Simulation summary

crystal & space group & system & method & remark & result \\
\hline
CuCoRhW & #216 & - & WC & doubtful & maximum local spin moment 0.552 μ_B \\
VTiS$_2$Se$_2$ & #164 & - & DFT-HSE06 & - & maximum local spin moment 1.394 μ_B \\
RhSeSO8 & Cm & - & HSE06+D3(BJ) & - & maximum local spin moment 0.548 μ_B \\
GaVF$_3$ & #221 & -2% equibiaxial strain in (001) & r²SCAN+rVV10 & - & maximum local spin moment 2.321 μ_B; strain-induced change in total energy 7.473 meV per atom; average in-plane stress (tensile positive) -4.547 GPa \\